First-principles data

We ran ωB97M-V/SMD//B3LYP-D4 on the aqueous-phase reaction of HF2⁻ and NH4⁺ with the silicon cluster model SiH2(OH)-SiH3 that breaks the Si–Si bond (3 additional explicit water molecules, 1 M preassociated etchant, associative pathway) (remark: this method missed its lab check) and found that its Gibbs free energy of the reactant complex relative to the separated reactants at 25 °C is 25.0 kJ mol⁻¹, its relative Gibbs energy of intermediate 1 (adduct, 25 °C, separated reactants = 0) is 15.9 kJ mol⁻¹, its ΔG‡(TS2) with respect to the separated reactants for Si–F bond formation at 25 °C is 60.4 kJ mol⁻¹, its free energy of intermediate 2 (an adduct) with respect to the isolated reactants at 25 °C is 42.2 kJ mol⁻¹, its Gibbs free energy of TS3 relative to separated reactants (Si–Si cleavage, 25 °C) is 68.6 kJ mol⁻¹ and its Gibbs energy at 25 °C of the third reaction intermediate (bond broken, new group bonded to the center) minus that of the separated reactants is 42.1 kJ mol⁻¹.

We ran LC-ωPBE-D3(BJ)/SMD//B3LYP-D4 on Sn-O bond cleavage of the Sn(OH)3-OSn(OH)2CH3 cluster for a tin-oxo resist, by OH⁻ anion in aqueous solution (with 3 extra water molecules treated explicitly, 1 mol L⁻¹ etchant, via hydrolysis) (remark: this method missed its lab check; includes the metal's uptake of water; the metal may hold too few waters; forms with a further bridge, which can be much lower, were left out) and found that its Gibbs free energy of the reactant complex relative to the separated reactants at 25 °C is -91.0 kJ mol⁻¹, its free energy change from the separate reactants to the Sn-O bond-breaking transition state at 25 °C is -54.9 kJ mol⁻¹ and its G(product complex) − G(separated reactants) at 25 °C is -72.8 kJ mol⁻¹.

We ran ωB97M-V/SMD//B3LYP-D4 on aqueous-phase scission of the silicon–oxygen bond in Si(OSiH3)2(OH)-OSiH3 (a molecular model for SiO2) by HF (microsolvated by 3 extra waters, 1 mol/L etchant, associative route) (remark: this method missed its lab check) and found that its Gibbs free energy of the reactant complex relative to the separated reactants at 25 °C is 22.9 kJ mol⁻¹.

When the aqueous oxidation of the Si-H bond of SiH(CH3)2-H (a cluster model of hydrogen-rich SiC or SiCO) by HO2⁻ (3 further explicit waters, etchant at 1 mol/L, one-step oxidation) is calculated with DLPNO-CCSD(T)/CBS//B3LYP-D4 plus ωB97M-V/SMD solvation (remark: this method missed its lab check), the Gibbs free energy of the reactant complex relative to the separated reactants at 25 °C is 17.5 kJ mol⁻¹, the transition-state Gibbs free energy relative to separated reactants, Si-O and H-O formation, Si-H and O-O cleavage and H transfer at 25 °C is 76.4 kJ mol⁻¹ and the G(product complex) − G(separated reactants) at 25 °C is -438.6 kJ mol⁻¹.

When cleavage of Si–P in SiF3–PH2 by HF2⁻ (aq.), phosphorus-doped Si cluster model (microsolvated by 3 extra waters, 1 mol/L etchant, associative route) is calculated with ωB97M-V/C-PCM//B3LYP-D4 (remark: this method missed its lab check), the Gibbs free energy of the reactant complex relative to the separated reactants at 25 °C is 39.1 kJ mol⁻¹, the relative Gibbs energy of intermediate 1 (adduct, 25 °C, separated reactants = 0) is -13.5 kJ mol⁻¹, the free energy of the second transition state (Si–F bond formation and hydrogen transfer) with respect to the isolated reactants at 25 °C is 8.4 kJ mol⁻¹, the free energy of intermediate 2 (an adduct) with respect to the isolated reactants at 25 °C is -2.0 kJ mol⁻¹, the Gibbs free energy of TS3 (2 H transfers) relative to the separated reactants at 25 °C is 3.6 kJ mol⁻¹ and the Int3 adduct free energy vs. free reactants (25 °C) is -93.2 kJ mol⁻¹.

We ran PBE0-D3(BJ)/SMD//B3LYP-D4 on Si–Ge bond cleavage in SiH2(GeH3)-GeH3 (a cluster model of SiGe) by OH⁻ in aqueous solution (microsolvated by 2 extra waters, 1 mol/L etchant, associative route) (remark: this method missed its lab check) and found that its Gibbs free energy of the reactant complex relative to the separated reactants at 25 °C is 28.9 kJ mol⁻¹, its first transition-state free energy referenced to the reactants at infinite separation (silicon–oxygen bond formation, 25 °C) is 45.6 kJ mol⁻¹, its relative Gibbs energy of intermediate 1 (adduct, 25 °C, separated reactants = 0) is 15.3 kJ mol⁻¹, its Gibbs energy at 25 °C of the second transition state, where the silicon–germanium bond breaks, referenced to infinitely separated reactants is 38.4 kJ mol⁻¹, its Gibbs free energy of the second intermediate (bond cleaved, new group on the central atom) relative to the separated reactants at 25 °C is 7.7 kJ mol⁻¹ and its relative Gibbs energy of the third transition state (hydrogen transfer, 25 °C, separated reactants = 0) is 13.4 kJ mol⁻¹.

We ran ωB97M-V/C-PCM//B3LYP-D4 on the aqueous oxidation of the Si-Sb bond of SiH2(OH)-SbH2 (a cluster model of antimony-doped silicon) by H2O2 with HF (one-step oxidation by 1 molar preassociated etchant with 3 added explicit waters) (remark: this method missed its lab check) and found that its Gibbs free energy of the reactant complex relative to the separated reactants at 25 °C is 22.4 kJ mol⁻¹, its GTS − G_reactants (separated reactants) for forming Si-O and Sb-O, breaking Si-Sb and O-O and transferring 3 H, at 25 °C is 94.4 kJ mol⁻¹ and its G(product complex) − G(separated reactants) at 25 °C is -426.9 kJ mol⁻¹.

When aqueous-phase scission of the tantalum–oxygen bond in TaO(OH)2-OTaO(OH)2 (a molecular model for Ta2O5) by HF (pathway with the entering group first bound to the metal, at 1 M etchant with 4 more explicit waters) is calculated with PBE0-D3(BJ)/SMD//B3LYP-D4 (remark: this method missed its lab check; includes the metal's uptake of water; the metal may hold too few waters; forms with a further bridge, which can be much lower, were left out), the Gibbs free energy of the reactant complex relative to the separated reactants at 25 °C is -68.6 kJ mol⁻¹, the relative Gibbs energy of TS1 (Ta-F bond forming and H transfer, 25 °C, separated reactants taken as zero) is -48.9 kJ mol⁻¹, the ΔG(INT1) at 25 °C relative to separated reactants (scissile bond intact, incoming non-water ligand coordinated to the metal) is -106.7 kJ mol⁻¹, the Gibbs free energy of TS2 (2 H transfers) relative to the separated reactants at 25 °C is -46.3 kJ mol⁻¹, the free energy of intermediate 2, with the bond unbroken and a new non-aqua ligand on the metal centre, relative to the isolated reactants at 25 °C is -80.2 kJ mol⁻¹ and the G(product complex) − G(separated reactants) at 25 °C is -73.7 kJ mol⁻¹.

We ran r2SCAN-D4/SMD//B3LYP-D4 on the aqueous hydrolysis of the Si–N bond in the silicon nitride cluster model Si(NH2)3–N(SiH3)2, assisted by acetic acid (microsolvated by 3 extra waters, 1 mol/L etchant, associative route) (remark: this method missed its lab check) and found that its Gibbs free energy of the reactant complex relative to the separated reactants at 25 °C is -3.0 kJ mol⁻¹, its relative Gibbs energy of intermediate 1 (adduct, 25 °C, separated reactants = 0) is -6.2 kJ mol⁻¹, its free energy of intermediate 2 (an adduct) with respect to the isolated reactants at 25 °C is -8.7 kJ mol⁻¹, its relative Gibbs energy of the third transition state (hydrogen transfer, 25 °C, separated reactants = 0) is -2.5 kJ mol⁻¹, its Int3 adduct free energy vs. free reactants (25 °C) is -3.6 kJ mol⁻¹ and its Gibbs free energy change at 25 °C on going from the separated reactants to transition state 4 (breaking of the Si-N bond) is 1.0 kJ mol⁻¹.

We ran PBE0-D3(BJ)/SMD//B3LYP-D4 on hydrolytic Si–F scission in Si(OH)3-F by H3O⁺ under acidic aqueous conditions (microsolvated by 4 extra waters, 1 mol/L etchant, associative route) (remark: this method missed its lab check; probably too high, as the hydronium must stay beside the bond) and found that its Gibbs free energy of the reactant complex relative to the separated reactants at 25 °C is 14.0 kJ mol⁻¹, its first transition-state free energy referenced to the reactants at infinite separation (silicon–oxygen bond formation, 25 °C) is 48.4 kJ mol⁻¹, its relative Gibbs energy of the intermediate adduct (25 °C, separated reactants taken as zero) is 42.2 kJ mol⁻¹, its G_rel of the second TS (Si–F bond rupture with 3 H transfers, 25 °C, isolated reactants = 0) is 87.3 kJ mol⁻¹ and its G(product complex) − G(separated reactants) at 25 °C is 41.5 kJ mol⁻¹.

When neutral Si–Ge bond hydrolysis in Si(GeH3)(OH)2–GeH3 (SiGe cluster model) in water (associative mechanism, in pure water, 2 extra water molecules treated explicitly) is calculated with PBE0-D3(BJ)/SMD//B3LYP-D4 (remark: this method missed its lab check), the Gibbs free energy of the reactant complex relative to the separated reactants at 25 °C is 4.6 kJ mol⁻¹, the first transition-state free energy referenced to the reactants at infinite separation (silicon–oxygen bond formation, 25 °C) is 57.1 kJ mol⁻¹, the relative Gibbs energy of intermediate 1 (adduct, 25 °C, separated reactants = 0) is 53.6 kJ mol⁻¹, the Gibbs energy at 25 °C of the second transition state, where the silicon–germanium bond breaks, referenced to infinitely separated reactants is 73.8 kJ mol⁻¹, the Gibbs free energy of the second intermediate (bond cleaved, new group on the central atom) relative to the separated reactants at 25 °C is 68.5 kJ mol⁻¹ and the relative Gibbs energy of the third transition state (hydrogen transfer, 25 °C, separated reactants = 0) is 73.1 kJ mol⁻¹.

We ran ωB97M-V/C-PCM//B3LYP-D4 on the aqueous B(OH)2-OSi(OH)3 + H2O reaction (B-O cleavage, borosilicate glass cluster model) (associative mechanism, in pure water, 6 extra water molecules treated explicitly) (remark: this method missed its lab check) and found that its Gibbs free energy of the reactant complex relative to the separated reactants at 25 °C is 5.9 kJ mol⁻¹, its first transition-state free energy referenced to the reactants at infinite separation (boron–oxygen bond formation, 25 °C) is 32.6 kJ mol⁻¹, its relative Gibbs energy of intermediate 1 (adduct, 25 °C, separated reactants = 0) is 30.2 kJ mol⁻¹, its free energy of intermediate 2 (an adduct) with respect to the isolated reactants at 25 °C is 39.4 kJ mol⁻¹, its relative Gibbs energy of the third transition state (hydrogen transfer, 25 °C, separated reactants = 0) is 43.9 kJ mol⁻¹ and its Int3 adduct free energy vs. free reactants (25 °C) is 43.9 kJ mol⁻¹.

When the oxidative attack of HO2⁻ on the Si-C bond of Si(OH)F2-CH3 (a low-k organosilicate cluster model) in aqueous solution (reactants plus 3 explicit H2O, etchant conc. 1 M, multistep oxidative route) is calculated with DLPNO-CCSD(T)/CBS//B3LYP-D4 plus ωB97M-V/SMD solvation (remark: this method missed its lab check), the Gibbs free energy of the reactant complex relative to the separated reactants at 25 °C is -20.6 kJ mol⁻¹, the first transition-state free energy referenced to the reactants at infinite separation (silicon–oxygen bond formation, 25 °C) is 24.5 kJ mol⁻¹, the relative Gibbs energy of the intermediate adduct (25 °C, separated reactants taken as zero) is -9.9 kJ mol⁻¹, the Gibbs energy of the second transition state relative to the separated reactants (C-O forms, Si-C breaks and O-O breaks, 25 °C) is 76.7 kJ/mol and the G(product complex) − G(separated reactants) at 25 °C is -373.1 kJ mol⁻¹.

We ran ωB97M-V/SMD//B3LYP-D4 on the aqueous cleavage of the Cd-Te bond of Cd(OH)(H2O)2-TeH (a cluster model of CdTe) by acid hydrolysis with H3O⁺ (3 further explicit waters, etchant at 1 mol/L, hydrolysis) (remark: this method missed its lab check; a structure keeps a stray imaginary mode; includes the metal's uptake of water; the metal may hold too few waters) and found that its Gibbs free energy of the reactant complex relative to the separated reactants at 25 °C is -48.0 kJ mol⁻¹, its ΔG‡ relative to separated reactants (Cd-O forming, Cd-Te breaking, 25 °C) is -1.4 kJ mol⁻¹ and its G(product complex) − G(separated reactants) at 25 °C is -14.2 kJ mol⁻¹.

When the aqueous cleavage of the Si-H bond of SiH-H on an edge of a ten-atom cage cut from silicon and capped with H, as on a (100) face (a cluster model of silicon) by OH⁻ with N(CH3)4⁺ (3 further explicit waters, etchant at 1 mol/L, its parts already together, associative path) is calculated with LC-ωPBE-D3(BJ)/SMD//B3LYP-D4 (remark: this method missed its lab check), the Gibbs free energy of the reactant complex relative to the separated reactants at 25 °C is 22.5 kJ mol⁻¹, the first transition-state free energy referenced to the reactants at infinite separation (silicon–oxygen bond formation, 25 °C) is 48.6 kJ mol⁻¹, the relative Gibbs energy of intermediate 1 (adduct, 25 °C, separated reactants = 0) is 29.7 kJ mol⁻¹, the Gibbs energy at 25 °C of the second transition state, where the silicon–hydrogen bond breaks, referenced to infinitely separated reactants is 57.4 kJ mol⁻¹, the Gibbs free energy of the second intermediate (bond cleaved, new group on the central atom) relative to the separated reactants at 25 °C is 50.2 kJ mol⁻¹ and the G(product complex) − G(separated reactants) at 25 °C is -52.1 kJ mol⁻¹.

We ran ωB97M-V/C-PCM//B3LYP-D4 on In-O bond breaking in In(OH)2(H2O)-OZn(OH)(H2O)2 by aqueous HF, as a cluster model of an oxide of In, Ga, Zn or Sn (IGZO, ITO and the like) (pathway with the entering group first bound to the metal, at 1 M etchant with 3 more explicit waters) (remark: this method missed its lab check; includes the metal's uptake of water; the metal may hold too few waters; forms with a further bridge, which can be much lower, were left out) and found that its Gibbs free energy of the reactant complex relative to the separated reactants at 25 °C is -54.3 kJ mol⁻¹, its first transition-state free energy referenced to the reactants at infinite separation (indium–fluorine bond formation, 25 °C) is -30.7 kJ mol⁻¹, its ΔG of the intermediate vs. separated reactants (bond intact, new ligand other than H2O on the metal, 25 °C) is -56.0 kJ mol⁻¹, its Gibbs energy at 25 °C of the second transition state, where the indium–oxygen bond breaks, referenced to infinitely separated reactants is -29.2 kJ mol⁻¹ and its G(product complex) − G(separated reactants) at 25 °C is -44.6 kJ mol⁻¹.

We ran LC-ωPBE-D3(BJ)/SMD//B3LYP-D4 on the cleavage of the Si–H bond in the SiH(SiH3)F–H cluster model of silicon by F⁻ in aqueous solution (microsolvated by 3 extra waters, 1 mol/L etchant, associative route) (remark: this method missed its lab check) and found that its Gibbs free energy of the reactant complex relative to the separated reactants at 25 °C is 29.9 kJ mol⁻¹, its relative Gibbs energy of the intermediate adduct (25 °C, separated reactants taken as zero) is 5.9 kJ mol⁻¹, its Gibbs energy change from the separated reactants to transition state 2 (Si–H bond scission accompanied by hydrogen transfer) at 25 °C is 97.9 kJ mol⁻¹ and its G(product complex) − G(separated reactants) at 25 °C is -69.0 kJ mol⁻¹.

When the wet-etch step in which aqueous H2O2 breaks the Hf-O bond of the HfO2 cluster model HfF3-OHf(OH)3 while keeping its own O-O bond (pathway with the entering group first bound to the metal, at 1 M etchant with 3 more explicit waters) is calculated with ωB97M-V/C-PCM//B3LYP-D4 (remark: this method missed its lab check; includes the metal's uptake of water; the metal may hold too few waters; forms with a further bridge, which can be much lower, were left out), the Gibbs free energy of the reactant complex relative to the separated reactants at 25 °C is -147.0 kJ mol⁻¹, the first transition-state free energy referenced to the reactants at infinite separation (hafnium–oxygen bond formation, 25 °C) is -112.2 kJ mol⁻¹, the ΔG(INT1) at 25 °C relative to separated reactants (scissile bond intact, incoming non-water ligand coordinated to the metal) is -173.7 kJ mol⁻¹, the G(TS2) − G(separated reactants) for H transfer at 25 °C is -171.2 kJ mol⁻¹, the free energy of intermediate 2, with the bond unbroken and a new non-aqua ligand on the metal centre, relative to the isolated reactants at 25 °C is -193.1 kJ mol⁻¹ and the relative Gibbs energy of IM3 (bond unbroken, new non-aqua ligand on the metal center, separated reactants = 0, 25 °C) is -175.1 kJ mol⁻¹.

When the aqueous oxidation of the Si-Sb bond of Si(OH)3-SbH2 (a cluster model of antimony-doped silicon) by peracetic acid (3 further explicit waters, etchant at 1 mol/L, one-step oxidation) is calculated with ωB97M-V/SMD//B3LYP-D4 (remark: this method missed its lab check), the Gibbs free energy of the reactant complex relative to the separated reactants at 25 °C is 21.5 kJ mol⁻¹, the Gibbs energy of the transition state relative to the separated reactants (Si-O forms, Sb-O forms, Si-Sb breaks, O-O breaks and H transfer, 25 °C) is 74.1 kJ mol⁻¹ and the G(product complex) − G(separated reactants) at 25 °C is -425.7 kJ mol⁻¹.

When the aqueous Si-N bond cleavage of SiF2-NH within the ring cluster SiF2NH(SiH2NH) (silicon nitride model) by F⁻ (microsolvated by 3 extra waters, 1 mol/L etchant, associative route) is calculated with ωB97M-V/C-PCM//B3LYP-D4 (remark: this method missed its lab check), the Gibbs free energy of the reactant complex relative to the separated reactants at 25 °C is 27.2 kJ mol⁻¹, the first transition-state free energy referenced to the reactants at infinite separation (silicon–fluorine bond formation, 25 °C) is 33.8 kJ mol⁻¹, the relative Gibbs energy of intermediate 1 (adduct, 25 °C, separated reactants = 0) is -17.4 kJ mol⁻¹, the G(TS2) − G(separated reactants) for H transfer at 25 °C is 12.3 kJ mol⁻¹, the free energy of intermediate 2 (an adduct) with respect to the isolated reactants at 25 °C is -2.6 kJ mol⁻¹ and the Int3 adduct free energy vs. free reactants (25 °C) is -3.0 kJ mol⁻¹.

When the aqueous cleavage of the B-O bond of [BF3-OSiH3]⁻ (a cluster model of borosilicate glass) by water (helped by H3PO4) (extra explicit H2O: 3, etchant: 1 mol/L, pathway: direct, no adduct) is calculated with ωB97M-V/C-PCM//B3LYP-D4 (remark: this method missed its lab check), the Gibbs free energy of the reactant complex relative to the separated reactants at 25 °C is 8.0 kJ mol⁻¹, the free energy of the activated complex relative to the isolated reactants, new B-O bond forming as an old B-O bond breaks with H transfer, 25 °C is 125.9 kJ mol⁻¹ and the G(product complex) − G(separated reactants) at 25 °C is 21.1 kJ mol⁻¹.

When the Ge-Si oxidation reaction of Ge(OH)F2-SiH3 (a molecular model of SiGe) with aqueous peroxyacetic acid (reactants plus 3 explicit H2O, etchant conc. 1 M, multistep oxidative route) is calculated with ωB97M-V/C-PCM//B3LYP-D4 (remark: this method missed its lab check), the Gibbs free energy of the reactant complex relative to the separated reactants at 25 °C is 15.6 kJ mol⁻¹, the Gibbs energy of the first intermediate relative to the separated reactants (with the bond broken and nothing in its place, 25 °C) is -13.4 kJ/mol, the Gibbs free energy of TS2 (2 H transfers) relative to the separated reactants at 25 °C is -9.7 kJ mol⁻¹, the second-intermediate free energy ΔG measured from the separate reactants at 25 °C (bond ruptured, nothing bound in its place) is -37.5 kJ mol⁻¹, the Gibbs energy of the third transition state relative to the separated reactants (2 Ge-O bonds form, O-O breaks and H transfer, 25 °C) is 26.8 kJ/mol and the G(product complex) − G(separated reactants) at 25 °C is -422.8 kJ mol⁻¹.

When Si-Si cleavage by aqueous HF/HCl in silicon modeled as the Si(SiH3)(OH)2-SiH3 cluster (3 additional explicit water molecules, 1 M preassociated etchant, associative pathway) is calculated with PBE0-D3(BJ)/SMD//B3LYP-D4 (remark: this method missed its lab check), the Gibbs free energy of the reactant complex relative to the separated reactants at 25 °C is 8.8 kJ mol⁻¹.

When the aqueous cleavage of the Si-O bond of Si(OH)3-OH by water (helped by NH4⁺) (microsolvated by 3 extra waters, 1 mol/L etchant, associative route) is calculated with PBE0-D3(BJ)/SMD//B3LYP-D4 (remark: this method missed its lab check), the Gibbs free energy of the reactant complex relative to the separated reactants at 25 °C is 13.7 kJ mol⁻¹, the relative Gibbs energy of the intermediate adduct (25 °C, separated reactants taken as zero) is 85.7 kJ mol⁻¹ and the G(product complex) − G(separated reactants) at 25 °C is 14.9 kJ mol⁻¹.